{"formula": "orthorhombic B₄PAsSb₂", "sg": "#25", "case": "substitutional Si impurity at the As site, 1/8 substitution", "xc": "PET-OMAD-S (machine-learned potential)", "substitution energy [eV]": 0.2}
{"formula": "Zr3Mo3N4", "sg": "R32", "case": "Hf substituting for Zr, 1 in 12", "xc": "r2SCAN meta-GGA", "substitution energy [eV]": 0.1}
{"formula": "triclinic ordered Bi₂S₀.₅Te₂.₅", "sg": "#1", "case": "substitutional As impurity at the Te site (site 5 of 5), 1/15 substitution", "xc": "r²SCAN+D3(BJ)", "substitution energy [eV]": 1.2}
{"formula": "Ba3Hf2InO9", "sg": "P-3m1", "case": "Ca substituting for Ba (site 1 of 2), 1 in 6", "xc": "GGA-PBEsol", "substitution energy [eV]": 0.5}
{"formula": "monoclinic alumina", "sg": "#6", "case": "substitutional N impurity at the O site (site 8 of 9), 1/18 substitution", "xc": "SevenNet-l3i5 (machine-learned potential)", "substitution energy [eV]": 5.5}
{"formula": "tetragonal Y₂AuAg₃", "sg": "#99", "case": "substitutional Ca impurity at the Y site (next to 6 Ag and 4 Au), 1/8 substitution", "xc": "r2SCAN meta-GGA", "substitution energy [eV]": 0.5}
{"formula": "orthorhombic Sc₂WBiO₈", "sg": "#65", "case": "substitutional S impurity at the O site (next to 2 Sc and 1 W), 1/16 substitution", "xc": "PBEsol+D3(BJ)-ATM", "substitution energy [eV]": 3.5}
{"formula": "hexagonal NaAuTe", "sg": "#194", "case": "substitutional Zn impurity at the Au site, 1/8 substitution", "xc": "vdW-DF-cx", "remark": "doubtful: it includes the strain energy of another functional's geometry", "substitution energy [eV]": 0.1}
{"formula": "rhombohedral Hf₂CSb", "sg": "#166", "case": "substitutional B impurity at the C site, 1/7 substitution", "xc": "PET-OMat-S (machine-learned potential)", "substitution energy [eV]": 0.5}
{"formula": "Cd4Zn2Se3Te3", "sg": "P3m1", "case": "Cu substituting for Cd (site 3 of 4), 1 in 12", "xc": "HSE06 hybrid DFT", "remark": "doubtful: it includes the strain energy of another functional's geometry", "substitution energy [eV]": 1.2}
{"formula": "WMoSe2Te2", "sg": "P-3m1", "case": "V substituting for W, 1 in 6", "xc": "r2SCAN meta-GGA", "remark": "doubtful: it includes the strain energy of another functional's geometry", "substitution energy [eV]": -0.5}
{"formula": "VPt3Te8", "sg": "P-3m1", "case": "Ta substituting for Pt (site 2 of 2), 1 in 9", "xc": "rVV10", "substitution energy [eV]": 1.4}
{"formula": "Sc5HfCu4", "sg": "P4/mmm", "case": "Ta substituting for Hf, 1 in 4", "xc": "rev-vdW-DF2", "remark": "doubtful: it includes the strain energy of another functional's geometry", "substitution energy [eV]": 0.5}
{"formula": "orthorhombic In₇NP₃As₃", "sg": "#44", "case": "substitutional Si impurity at the In site (site 7 of 7), 1/14 substitution", "xc": "r2SCAN meta-GGA", "substitution energy [eV]": 1.0}
{"formula": "tetragonal NiCu₆Al", "sg": "#123", "case": "substitutional Au impurity at the Cu site (next to 2 Al, 8 Cu and 2 Ni), 1/24 substitution", "xc": "HSE06 hybrid DFT", "remark": "doubtful: it includes the strain energy of another functional's geometry", "substitution energy [eV]": -0.2}
{"formula": "monoclinic Al₃B₂P₄As", "sg": "#8", "case": "substitutional In impurity at the Al site (next to 1 As and 3 P), 1/21 substitution", "xc": "DFT-LDA", "remark": "doubtful: it includes the strain energy of another functional's geometry", "substitution energy [eV]": 1.0}